At the DFT-PBE level, an ultrathin sheet of NbReS4 shows a hole mass (harmonic mean over directions) of 2.318 m_e. At the SCAN level, matlockite (PbFCl) (P4/nmm) shows a hole mass (harmonic mean over directions) of 1.528 m_e.